{"formula": "GaAlO₃", "sg": "R3̄c", "xc": "DFT-r2SCAN", "remark": "doubtful: it includes the strain energy of another functional's geometry", "heat of formation [eV atom⁻¹]": -2.53}
{"formula": "LiNi", "sg": "Pm3̄m", "xc": "WC", "remark": "doubtful: it includes the strain energy of another functional's geometry", "heat of formation [eV atom⁻¹]": 0.23}
{"formula": "CdSnO₂", "sg": "I4mm", "xc": "PBE+D3(BJ)", "heat of formation [eV atom⁻¹]": -1.21}
{"formula": "CuMgO₂", "sg": "P4/mmm", "xc": "DFT-PBEsol", "remark": "doubtful: it includes the strain energy of another functional's geometry", "heat of formation [eV atom⁻¹]": -1.74}
{"formula": "BaPbZr₂O₆", "sg": "Cmcm", "xc": "DFT-PBE", "heat of formation [eV atom⁻¹]": -2.90}
{"formula": "In₄TeSeS₂", "sg": "P3m1", "xc": "PET-OMAD-S+D3(BJ) (machine-learned potential)", "heat of formation [eV atom⁻¹]": -0.42}
{"formula": "Hf₂P₃I₃", "sg": "Pm", "xc": "r²SCAN+D3(BJ)", "heat of formation [eV atom⁻¹]": -0.62}
{"formula": "HfMoCN", "sg": "R3m", "xc": "TPSS", "remark": "doubtful: it includes the strain energy of another functional's geometry", "heat of formation [eV atom⁻¹]": -0.83}